Calculated properties

With ωB97M-V/SMD//B3LYP-D4, we obtain for Si-O bond cleavage in the borosilicate glass cluster model Si(OH)₃-OB(OH)₂ by HF together with H₃PO₄ in aqueous solution (3 further explicit waters, etchant at 1 mol/L, its parts already together, associative path) (remark: this method missed its lab check) a Gibbs energy of the product complex relative to the separated reactants (25 °C) of -5.1 kJ/mol. With LC-ωPBE-D3(BJ)/SMD//B3LYP-D4, we obtain for the oxidation reaction of SiH₂(OH)-GeH₃ (cluster representation of SiGe) at its Si–Ge bond with the aqueous H₂O₂/F⁻ system (3 further explicit waters, etchant at 1 mol/L, its parts already together, multistep oxidation) (remark: this method missed its lab check) a Gibbs energy of the product complex relative to the separated reactants (25 °C) of -439.1 kJ/mol. Calculations on the aqueous cleavage of the Si-B bond of SiF3-BH3⁻ (a cluster model of boron-doped silicon) by F⁻ (3 further explicit waters, etchant at 1 mol/L, associative path) with r2SCAN-D4/SMD//B3LYP-D4 (remark: this method missed its lab check; continuum solvation is poor at so high a charge) yield a Gibbs energy of the product complex relative to the separated reactants (25 °C) of -73.2 kJ/mol. Calculations on the aqueous cleavage of the Si-Ge bond of Si(OH)2F-GeH3 (a cluster model of SiGe) by HF2⁻ (3 further explicit waters, etchant at 1 mol/L, associative path) with LC-ωPBE-D3(BJ)/SMD//B3LYP-D4 (remark: this method missed its lab check) yield a Gibbs energy of the product complex relative to the separated reactants (25 °C) of -95.6 kJ/mol. With ωB97M-V/C-PCM//B3LYP-D4, we obtain for the scission of the Si-N bond of Si(OH)F₂-NHSiH₃ (a Si3N4 model cluster) by H₂PO₄⁻ in aqueous solution (3 further explicit waters, etchant at 1 mol/L, associative path) (remark: this method missed its lab check) a Gibbs energy of the product complex relative to the separated reactants (25 °C) of -21.8 kJ/mol. With ωB97M-V/SMD//B3LYP-D4, we obtain for the oxidation reaction of GeH₃-SiH₃ (cluster representation of SiGe) at its Ge–Si bond with the aqueous H₂O₂/F⁻ system (3 further explicit waters, etchant at 1 mol/L, its parts already together, multistep oxidation) (remark: this method missed its lab check) a Gibbs energy of the product complex relative to the separated reactants (25 °C) of -400.7 kJ/mol. With ωB97M-V/C-PCM//B3LYP-D4, we obtain for Si–C bond cleavage by aqueous NH₂O⁻ in the low-k organosilicate cluster model Si(OH)₂F-CH₃ (3 further explicit waters, etchant at 1 mol/L, associative path) (remark: this method missed its lab check) a Gibbs energy of the product complex relative to the separated reactants (25 °C) of -118.9 kJ/mol. Calculations on the aqueous cleavage of the Si-O bond of Si(OH)3-OB(OH)3⁻ (a cluster model of borosilicate glass) by H3PO4 with H3O⁺ (3 further explicit waters, etchant at 1 mol/L, its parts already together, associative path) with PBE0-D3(BJ)/SMD//B3LYP-D4 (remark: this method missed its lab check) yield a Gibbs energy of the product complex relative to the separated reactants (25 °C) of -34.9 kJ/mol. With ωB97M-V/SMD//B3LYP-D4, we obtain for HF₂⁻ attack on a Si(GeH₃)(OH)₂-GeH₃ cluster representing SiGe with Si–Ge bond rupture in aqueous medium (6 further explicit waters, etchant at 1 mol/L, associative path) (remark: this method missed its lab check) a Gibbs energy of the product complex relative to the separated reactants (25 °C) of -82.0 kJ/mol. With PBE0-D3(BJ)/SMD//B3LYP-D4, we obtain for HF₂⁻ attack on a Sc(OH)F(H₂O)-NHSc(OH)₂(H₂O) cluster representing ScN with Sc–N bond rupture in aqueous medium (3 further explicit waters, etchant at 1 mol/L, a path on which the metal first binds the new group) (remark: this method missed its lab check; includes the metal's uptake of water; the metal may hold too few waters; forms with a further bridge, which can be much lower, were left out) a Gibbs energy of the product complex relative to the separated reactants (25 °C) of -181.8 kJ/mol. Calculations on the aqueous cleavage of the Si-Si bond of Si(OH)₂-Si on an edge of a ten-atom silicon cage capped with H, as on a (100) face (a cluster model of silicon), by water (helped by NH₃) (3 further explicit waters, etchant at 1 mol/L, associative path) with ωB97M-V/SMD//B3LYP-D4 (remark: this method missed its lab check) yield a Gibbs energy of the product complex relative to the separated reactants (25 °C) of -73.0 kJ/mol. With PBE0-D3(BJ)/SMD//B3LYP-D4, we obtain for the aqueous cleavage of the Si-Si bond of SiH(OH)-SiH₂ in the ring SiH(OH)(SiH₂)₅ (a cluster model of amorphous silicon) by HF₂⁻ (3 further explicit waters, etchant at 1 mol/L, associative path) (remark: this method missed its lab check) a Gibbs energy of the product complex relative to the separated reactants (25 °C) of -64.2 kJ/mol.